Calculated properties

Formula & Case & Functional & Remark & Effective U parameter (correlation energy) [eV] \\
\hline
substitutional nitrogen impurity (N_O) in low-density (5.24 g cm⁻³) amorphous InGaZnO4 & O site originally coordinated by Ga (1.83 Å), Zn (1.98 Å) and In (2.05 Å) & HSE06 (relaxed in HSE06) & a learned potential made the glass; not checked against measurements, and a related check on crystals missed; one site in one model & 0.96 \\